SnGeC$_2$ (P$\bar{4}$m2, #115) by AFQMC -> cohesive energy per atom 5.086 eV per atom
Ti$_4$PdS$_8$ (I$\bar{4}$m2, #119), (110)-oriented surface, 9.9 Å thick by DFT-r2SCAN -> mean nearest-neighbor separation 2.353 angstrom, z$_{max}$ − z$_{min}$ of the slab's atomic positions 7.994 angstrom, shortest interatomic distance 2.262 angstrom
SrHf2N3 (Immm), neutral Sr vacancy, 30-atom cell, from the pure elements by DFT-r2SCAN -> defect formation enthalpy ΔH$_f$ 1.36 eV
Mg$_3$SeTe$_2$ (Cc, #9) by DFT-HSE06 -> shortest interatomic distance 2.594 angstrom